DFT results

## In2GaSe3 in C2/m
r2SCAN+D3(BJ) results
calculated bandgap: 1.28 eV

## FeIrNi in I4mm
BLYP results
calculated bandgap: 0.00 eV

## ZnMgGe$_2$O$_6$ in C2/c, #15
HSE06 hybrid DFT results
calculated bandgap: 4.39 eV

## Zn$_3$STe$_2$ in Imm2, #44
evGW0@PBEsol results
calculated bandgap: 2.06 eV

## sodium lutetium sulfide in R$\bar{3}$m, #166, -3% biaxial strain in the (0001) plane
HSE06 hybrid DFT results
calculated bandgap: 2.94 eV

## SrZn2F6 in C2/m, +1.2% biaxial strain in the (001) plane
HSE06 hybrid DFT results
calculated bandgap: 6.88 eV

## VLuBa$_2$O$_6$ in Fm$\bar{3}$m, #225, on the lattice of Ba2ScVO6
DSH results
calculated bandgap: 3.76 eV

## ZnCdMg$_2$O$_4$ in R$\bar{3}$m, #166, at 15 GPa
PBEsol+D3(BJ) results
calculated bandgap: 2.12 eV

## Zn$_3$CdS$_3$Te in P3m1, #156
HSE06 hybrid DFT results
calculated bandgap: 1.13 eV

## In$_2$CuAsSe$_2$ in I$\bar{4}$m2, #119
B1WC results
calculated bandgap: 0.26 eV

## Bi$_2$NbTa in Pmm2, #25, +2% biaxial strain in the (010) plane, other dimensions held
HSE06 hybrid DFT results
calculated bandgap: 0.00 eV

## SnRe3S6Se2 in P3m1, No. 156
HISS+SOC results
calculated bandgap: 0.00 eV

## GeTiO4 in Cc, -1% biaxial strain in the (100) plane
GW (G0W0 from r2SCAN) results
calculated bandgap: 7.12 eV

## Nb$_5$TaC$_6$ in P$\bar{6}$, #174
DFT (PBEsol) results
calculated bandgap: 0.00 eV

## Ga$_6$As$_5$Sb in P$\bar{4}$m2, #115, on the lattice of Al6As5Sb
B3PW91 results
calculated bandgap: 1.22 eV

## Ni$_2$TiZrGe$_4$ in P4mm, #99, at 20 GPa
HISS results
calculated bandgap: 0.00 eV